a mean-field microkinetic model on optB88-vdW//rev-vdW-DF2 (worse than guessing on published processes) gives thermal ALD of Rh on Rh(211) from Rh(hfac)(CO)2, then HCOOH (doses: 10 Pa for 2 s then 100 Pa for 10 s, with 5 s purges, hfac: hexafluoroacetylacetonate) (remark: this model missed its lab check; every site acts as a step edge in the model; the precursor already loosens a ligand as it lands; the model has no sink for the precursor's carbon, so any that stays limits growth; self-limited growth, with solid C favoured) a net GPC (Rh, 200 °C) of 0.15 atoms/nm².